With HSE06-D3(BJ)//r²SCAN+rVV10, we obtain for the etch reaction ZrF4(s) + 4 CH3COOH(g) → Zr(CH3COO)4(g) + 4 HF(g) of bulk ZrF4 (C2/c) (remark: only r2SCAN+rVV10 has a lab check's verdict) a total reaction energy per atom removed of 2.79 eV.
Calculations on a complex of silicon on the carbon site and the oxygen interstitial (Si_C–Oᵢ) in 4H-SiC (h configuration on the C sublattice, M(q = -1) = 1 μ_B, M(q = -2) = 0 μ_B) with hybrid DFT (HSE06) (remark: one charge is never the lowest (negative U); such barriers missed their lab check, and real ones can be far lower) yield a height of the crossing point above the initial-state minimum in the configuration coordinate diagram, electron capture at q = -1 of 0.00 eV, an E_b (Marcus), electron capture, q = -1 of 0.00 eV and a Marcus barrier height for hole trapping at the defect with charge -2 of 0.88 eV.
Calculations on a single O vacancy near where noncrystalline Al₂O₃ meets the (112̄0) face of ZnO (1.3 Å from interface 2 in a-Al₂O₃, coordinated by 2 Al and 1 Zn) with hybrid DFT (HSE06) (remark: one site in one model; one charge is only metastable; a lower structure may be missing; this method missed its lab check; includes rebonding) yield a mass-weighted distortion ΔQ (+2/0) of 8.6 amu^½ Å.
Calculations on H interstitial in 5:1:3 (In:Ga:Zn) amorphous In-Ga-Zn oxide (number of atoms: 168, sample index: 2, Fermi level: CBM, reference: ½H₂) with DFT (r2SCAN) (remark: a learned potential made the glass; the activation energy is too high, to judge by measurements) yield an E_form,min + E_mig (long-range), charge +1 of -0.23 eV.